At the r²SCAN level, YW4O12 in I4/mmm shows a lattice constant a of 7.653 angstrom and a lattice parameter c of 7.477 angstrom.

At the r²SCAN level, Sc4RuCu2Zn in R-3m shows a lattice constant a of 4.595 angstrom and a lattice parameter c of 22.53 angstrom.

At the WC level, the (010) face of Ga2AlAsSe3 in Cm (d_slab = 5.8 Å) (remark: doubtful: it includes the strain energy of another functional's geometry) shows a specific surface energy of 0.55 J/m².

According to DFT-LDA, the (010) face of PtPdSi2 in Pmc2_1 (d_slab = 12.0 Å) has a work function of 4.88 eV.

At the HSE level, the (100) face of K2HgGeSe4 in I-42m (d_slab = 11.9 Å) shows an ionisation energy of 6.02 eV.

At the vdW-DF-cx level, the (100) face of BaRu2O6 in Pbam (d_slab = 9.0 Å) shows an electronic density of states near the Fermi level (within about 0.2 eV) of 0.559 states/eV per atom.

According to HSE, the (100) face of CaVAs2O8 in C2/m (d_slab = 8.0 Å) has a calculated E_gap of 1.89 eV.

According to SevenNet-l3i5 (machine-learned potential), Sr substituting for Ba in BaNb4O6 in P4/mmm (1 out of 4) has a ΔE_sub of 0.17 eV.

At the GGA-PBEsol level, a neutral Na vacancy (site 1 of 4) in Na4CoO4 in P-1 (36-atom cell) (remark: not the ground state) shows a calculated largest energy gap near the Fermi level of 0.280 eV and a calculated highest occupied to lowest unoccupied eigenvalue gap of 0.000 eV.

According to GGA-PBEsol, the (001) face of alpha-TeVO4 (d_slab = 6.0 Å) has a magnetic moment of 0.17 μ_B/atom.

According to mBEEF, Cs2SnCl3Br in I4mm (remark: doubtful: it includes the strain energy of another functional's geometry) has a formation enthalpy of -1.77 eV atom⁻¹.

At the RS-DDH level, MgZn2Te3 in Cmc2_1 shows a calculated largest energy gap near the Fermi level of 2.404 eV and a calculated highest occupied to lowest unoccupied eigenvalue gap of 2.404 eV.

According to PET-MAD-S 1.6 (machine-learned potential), Ca2Pd3Sb2 in C2/m (remark: without LO-TO splitting) has an ω_max(Γ) of 222 1/cm.

At the GGA-PBEsol level, a neutral vacant In site (8-fold site) in Mg7In2Ga in P3m1 (40-atom supercell) shows an electronic density of states near the Fermi level (within about 0.4 eV) of 0.333 states/eV per atom.

According to GGA-PBEsol, Hf4TiCN4 in I4/m has an electronic density of states near the Fermi level (within about 0.4 eV) of 0.322 states/eV per atom.

At the HSE level, Se substituting for As in Na3AlAs2 in Ibam (1 in 16) (remark: doubtful: the moment doesn't fit the electron count, so bands are partly filled on this k-mesh) shows a calculated largest energy gap near the Fermi level of 1.378 eV, a calculated highest occupied to lowest unoccupied eigenvalue gap of 0.000 eV, a total spin magnetic moment of the cell of 0.749 μ_B and a max. atomic spin moment m_s of 0.037 μ_B.

At the MACE-MPA-0 (machine-learned potential) level, CsAg3Te2 in C2/m (remark: doubtful: it relaxed to a cell whose proportions differ from the given one's by over 8%) shows an atomic volume of 40.3 Å3/atom.

At the HISS level, Fe substituting for Ni in WCo2Ni in P4/mmm (1 out of 8) (remark: doubtful: the average over energy may be far from the value at the Fermi level itself, and can even change the other way) shows an electronic density of states near the Fermi level (within about 0.4 eV) of 0.359 states/eV per atom.

According to HISS, a neutral Al-on-In antisite in ordered Zr3In0.5Al0.5 in Pm-3 (32-atom supercell) has an electronic density of states near the Fermi level (within about 0.4 eV) of 0.898 states/eV per atom.

According to r2SCAN+D3(BJ)+SOC, a neutral Ru-on-Ge antisite in YRu2GeC in Cmcm (30-atom cell) has an electronic density of states near the Fermi level (within about 0.4 eV) of 0.474 states/eV per atom.

At the GGA-PBEsol level, SrMgGaGe2 in I-4m2 shows a formation enthalpy of -0.43 eV atom⁻¹.

According to AK13, Lu3NbO7 in Cmcm has a directional harmonic mean hole mass ⟨1/m_h*⟩⁻¹ of 2.954 m0.

According to WC, the (010) face of MgCd2S3 in Cmc2_1 (d_slab = 3.5 Å) has a calculated direct band gap of 2.807 eV.

According to GGA-PBEsol, a neutral Sb vacancy (site 1 of 6) in In5Ga2AsSb6 in P1 (28-atom cell, from the pure elements) (remark: doubtful) has an E_form of 2.39 eV.